Crystal & Space group & Theory & Remark & Formation energy [eV/atom] \\
\hline
PdPt$_2$Pb$_2$ intermetallic & R-3m, No. 166 & r²SCAN & - & -0.20 \\
Zr$_6$NiGa$_2$ intermetallic & P-62m, No. 189 & HSE06 & - & -0.45 \\
zirconium cobalt nickel silicide ZrCoNiSi$_2$ & I-4m2, No. 119 & OFR2 & - & -0.80 \\
Sc$_4$Ir$_2$Cu intermetallic & R-3m, No. 166 & LDA & - & -0.73 \\
BaAu$_3$ intermetallic & R-3m, No. 166 & SOGGA11 & - & -0.47 \\
Ti$_3$Mo$_3$RhCu intermetallic & R3, No. 146 & PET-MAD-S 1.6 (machine-learned potential) & - & -0.16 \\
MgZrPdZn intermetallic & F-43m, No. 216 & MS2 & - & -0.49 \\
Al2S2Se & C2/m & LDA & - & -1.04 \\
Sr2Au & Fm-3m & OFR2 & - & -0.47 \\
beryllium cadmium zinc telluride BeCd$_2$ZnTe$_4$ & R3m, No. 160 & PET-OMAD-S (machine-learned potential) & - & -0.32 \\
V$_2$MoAl intermetallic & Ama2, No. 40 & PBEsol & - & -0.20 \\
MnCuPtAu intermetallic & Pmmm, No. 47 & PET-OMat-S (machine-learned potential) & - & -0.21 \\
tantalum niobium carbide TaNb$_2$C$_2$ & R-3m, No. 166 & MACE-MPA-0 (machine-learned potential) & - & -0.60 \\
BaSrCaAs2 & Cmc21 & PET-OMAD-S+D3(BJ) (machine-learned potential) & doubtful: it relaxed to a cell whose proportions differ from the given one's by over 8% & -1.17 \\
Na$_4$Pt$_2$S$_2$TeSe & Cm, No. 8 & r²SCAN & - & -0.93 \\
NbGeAs & I4mm, No. 107 & r2SCAN+SOC & doubtful: it includes the strain energy of another functional's geometry & -0.35 \\
BeSiP$_2$ & I-42d, No. 122 & MS-B86bl & - & -0.43 \\
tantalum germanide TaGe$_2$ & I4/mmm, No. 139 & PBEsol & - & -0.28 \\
Sn$_3$PbSe$_2$Te$_2$ & Fmm2, No. 42 & rMS-RPBEl & - & -0.30 \\
CaSnN2 & I-42d & PBEsol & - & -0.51 \\
WPt2Cu & P4/mmm & SG4 & - & -0.27 \\
NaLiAu2F8 & C2/m & optB88-vdW & doubtful: it includes the strain energy of another functional's geometry & -1.88 \\
lanthanum ruthenium rhodium boride LaRuRh$_2$B & P4/mmm, No. 123 & r²SCAN & - & -0.53 \\
MgHg$_3$S$_2$Se$_2$ & R3m, No. 160 & SG4 & - & -0.42 \\